Computed values

HISS run on Bi3Te2Se (space group P-3m1) finished: calculated gap between filled and empty levels = 0.000 eV
GFN1-xTB (tight binding) run on hexagonal diamond Si (space group P63/mmc), Rh substituting for Si, 1 in 36 finished: calculated gap between filled and empty levels = 0.000 eV
hybrid DFT (HSE06) run on double perovskite Ca2MnWO6, niobium at the tungsten position, 1 of 4 replaced (remark: not the ground state) finished: calculated gap between filled and empty levels = 1.695 eV, net spin moment of the cell = 19 μB, largest spin moment on one atom = 4.381 μB
rSCAN run on Sb2Se3 (space group P21/m), bromine at the selenium position (site 3 of 3), 1 of 24 replaced finished: calculated gap between filled and empty levels = 0.000 eV
DFT (LDA) run on MoSTe (space group P-6m2), selenium at the sulfur position, 1 of 8 replaced finished: calculated gap between filled and empty levels = 0.000 eV
DFT-PBEsol run on ThIn2PbTe4 (space group P2/m), antimony at the tellurium position (next to 3 In, 2 Pb and 1 Th), 1 of 16 replaced finished: calculated gap between filled and empty levels = 0.000 eV
DD-r²SCANH run on In2Ga4N5As (space group P3), neutral missing gallium atom (4-fold site), 36 atoms/cell finished: calculated gap between filled and empty levels = 0.884 eV, net spin moment of the cell = 3 μB, largest spin moment on one atom = 0.676 μB
DD-r²SCANH run on Cs2InF5 (space group P4/mmm), neutral missing indium atom, 32 atoms/cell finished: calculated gap between filled and empty levels = 3.415 eV, net spin moment of the cell = 3 μB, largest spin moment on one atom = 0.762 μB